Crystal & Space group & Case & Method & Remark & Result \\
\hline
gas-phase reaction SnH2(NMe2)2 → SnH(NMe2)2 + H & - & - & CCSD(T)//PBE0-D3(BJ) & - & reaction enthalpy for bond cleavage at 298 K 296.6 kJ/mol \\
monoclinic HfO2 & P21/c & C on O's site next to Si on Hf's site, charge +1, spin 1/2, on the O site with 4 Hf at a mean 2.20 Å, about C1 symmetry, nucleus: C with 1 O at 1.44 Å, 1 Si at 1.85 Å and 2 Hf at 2.37 to 2.75 Å, part of the defect and with the most spin & r2SCAN on HSE06 geometries & this charge is never the stable one & ∫(ρ↑ − ρ↓) dV over the atom's Voronoi cell 0.731 electrons \\
the second transition state in the aqueous cleavage of the Si-N bond of Si(OH)3-NHCH3 (a cluster model of SiCN) by HF2⁻ & - & 3 further explicit waters, etchant at 1 mol/L, associative path; at this point: Si-N breaks & B3LYP-D4/C-PCM & - & distance between the central Si and the leaving N 2.581 Å; abs(ν_imag) 45 1/cm \\
decomposition of Si2H6* to SiH3SiH2* + H* over silicon-terminated tetragonal MoSi2(112) with preadsorbed oxygen (7.3 atoms/nm²) & - & 1.24 nm² cell & rev-vdW-DF2 & not checked against measurements; the surface itself rearranges; the layer rearranges into a lower form than its reference; the layer has a lower arrangement that the search missed; may include a further rebuilding of the surface & ΔE_rxn (species adsorbed separately) -0.80 eV \\